Computed values

compound & space group & method & holes' conductivity mass on HSE06's bands [mₑ] \\
\hline
trigonal CaMg$_{2}$Sb$_{2}$ & #164 & a thermal average over PBEsol's bands (fitted to HSE06's, with spin-orbit coupling) & 0.313 \\